{"formula": "NaCa2IO6", "sg": "P2_1/c", "xc": "r2SCAN+rVV10", "magnetic moment [μB per atom]": 0.0}
{"formula": "hcp elemental thallium", "xc": "r2SCAN", "magnetic moment [μB per atom]": 0.0}
{"formula": "BaTe3", "sg": "P-421m", "xc": "r2SCAN+rVV10", "magnetic moment [μB per atom]": 0.0}
{"formula": "Y6Al2N", "sg": "Fm-3m", "xc": "r2SCAN", "magnetic moment [μB per atom]": 0.0}
{"formula": "Na3Pd", "sg": "Fm-3m", "xc": "r2SCAN", "magnetic moment [μB per atom]": 0.0}
{"formula": "scheelite-type hafnium germanate", "xc": "r2SCAN", "magnetic moment [μB per atom]": 0.0}
{"formula": "UZnAs2", "sg": "P4/nmm", "xc": "r2SCAN", "remark": "the magnetic order is undecided", "magnetic moment [μB per atom]": 0.8}
{"formula": "C49 hafnium disilicide", "sg": "Cmcm", "xc": "r2SCAN", "magnetic moment [μB per atom]": 0.0}
{"formula": "ordered GeTe0.75Se0.25", "sg": "P2/c", "xc": "r2SCAN+rVV10", "magnetic moment [μB per atom]": 0.0}
{"formula": "TaW", "sg": "Fd-3m", "xc": "r2SCAN", "magnetic moment [μB per atom]": 0.0}
{"formula": "Zn2InSbO6", "sg": "R3", "xc": "r2SCAN", "magnetic moment [μB per atom]": 0.0}
{"formula": "Zr6ZnTl", "sg": "Pm-3", "xc": "r2SCAN", "magnetic moment [μB per atom]": 0.0}
{"formula": "Sr3Al2As4", "sg": "C2/c", "xc": "r2SCAN+rVV10", "magnetic moment [μB per atom]": 0.0}
{"formula": "MgGa2SnN4", "sg": "I-42m", "xc": "r2SCAN+rVV10", "magnetic moment [μB per atom]": 0.0}
{"formula": "Ba3Lu4O9", "sg": "R32", "xc": "r2SCAN", "magnetic moment [μB per atom]": 0.0}
{"formula": "MgZnS2", "sg": "Pna21", "xc": "r2SCAN", "magnetic moment [μB per atom]": 0.0}